SrMgHf2S6 (space group C2/m) by r2SCAN => ρ_calc 4.39 g/cc, E_compound − E_competing phases -6 meV atom⁻¹, cohesion energy 5.33 eV atom⁻¹
Ir₈NaO₄₈Sr₁₅Ta₈ (space group I4̄) by r2SCAN => ρ_calc 8.41 g/cc, E_compound − E_competing phases 13 meV atom⁻¹, cohesion energy 6.20 eV atom⁻¹, DOS at E_F 0.24 per eV per atom